First-principles data

When AlN:Y (layered hexagonal, planarity enforced, 8.33% of cation sites, adjacent (0001) planes filled sequentially) (no external stress, supercell composition Al44Y4N48) is calculated with LDA (remark: not checked against measurements), the energy relative to the wurtzite phase is 182.3 meV per formula unit. When vacancy-compensated Na-doped zinc-blende ZnO (8.33% of cation sites substituted, 4.17% of O sites vacant) (zero pressure, one Zn44Na4O46 SQS) is calculated with r2SCAN (remark: not checked against measurements), the energy relative to the wurtzite phase is 21.0 meV per formula unit. We ran r2SCAN+rVV10 on zinc blende BeO with Mg on 25% of the cation sites (stress-free, one quasi-random Be36Mg12O48 cell) (remark: not checked against measurements) and found that its energy relative to the wurtzite phase is 51.9 meV per formula unit. When layered hexagonal phase of Al0.75Sc0.25N containing magnesium at 8.33% and hafnium at 8.33% of the cation sites, constrained to stay flat (zero pressure, one Al28Sc12Hf4Mg4N48 SQS) is calculated with HSE06 on r2SCAN+rVV10 geometries (remark: not checked against measurements), the energy relative to the wurtzite phase is 45.7 meV per formula unit.